DFT results

At the rev-vdW-DF2//r2SCAN+rVV10 level, the etch step (*O)3Si(OH) + HF(g) → (*O)3SiF + H2O(g) (HF replacing OH) on amorphous SiO2 with an OH coverage of 4.1 nm⁻² (reactant-state bonds at one Si centre: r(Si–O) = 1.59/1.61/1.64/1.65 Å, cell area = 1.45 nm²) (remark: r2SCAN+rVV10 missed its lab check on barriers; a lower path may exist; one patch of a glass that a learned potential made; one site of one small amorphous model; the surface is metastable, as it has a lower form) shows a barrier height measured from the adsorbed state of 1.45 eV, a TS energy relative to separated reactants of 0.75 eV and an E_a,rev (from the adsorbed products) of 1.48 eV.